DFT results

gas-phase dissociative electron attachment e⁻ + In(MeCp) → In + MeCp⁻ by r2SCAN-D4//ωB97X-D3(BJ) (remark: not checked against measurements) -> thermochemical threshold energy at 0 K 1.48 eV
gas-phase dissociative electron attachment e⁻ + Ni(EtCp)(OH) → Ni(EtCp) + OH⁻ by PBE0-D3(BJ)//ωB97X-D3(BJ) (remark: not checked against measurements) -> thermochemical threshold energy at 0 K 2.53 eV
electron-impact production of H⁺ from gaseous ZnH with neutral Zn and 2 free electrons in the final state by B2GP-PLYP-D3(BJ)//ωB97X-D3(BJ) (remark: not checked against measurements) -> thermochemical threshold energy at 0 K 14.39 eV
electron-impact ion-pair formation from gas-phase GaH3(NH3) giving GaH2(NH3)⁺ and H⁻ by B2GP-PLYP-D3(BJ)//ωB97X-D3(BJ) (remark: not checked against measurements) -> thermochemical threshold energy at 0 K 8.50 eV
gas-phase dissociative ionization e⁻ + Hf(NHMe)(OMe)3 → Hf(NHMe)(OMe)2 + OCH3⁺ (rearranged) + 2 e⁻ by r2SCAN-D4//ωB97X-D3(BJ) (remark: not checked against measurements) -> thermochemical threshold energy at 0 K 12.29 eV
SnH2I⁺ + H + 2e⁻ channel in electron ionization of gaseous SnH3I by B2GP-PLYP-D3(BJ)//ωB97X-D3(BJ) (remark: not checked against measurements) -> thermochemical threshold energy at 0 K 10.50 eV
process TaO2Br(g) + e⁻ → TaOBr(g) + O⁺(g) + 2e⁻ by CCSD(T)//ωB97X-D3(BJ) (remark: not checked against measurements; a ground state's spin is unsure) -> thermochemical threshold energy at 0 K 20.54 eV
gas-phase dissociative ionization e⁻ + SiMe(OH) → Si(OH)⁺ + CH3 + 2 e⁻ by CCSD(T)//ωB97X-D3(BJ) (remark: not checked against measurements) -> thermochemical threshold energy at 0 K 9.78 eV